Calculated properties

| Compound | Space group | Functional | Remark | Alloy formation enthalpy from the P-1 parent compounds HfS2Br2 and HfS2Cl2 [meV atom⁻¹] |
|---|---|---|---|---|
| Hf2S4Br3Cl | #1 | DFT-LDA | doubtful: it includes the strain energy of another functional's geometry | 1.866 |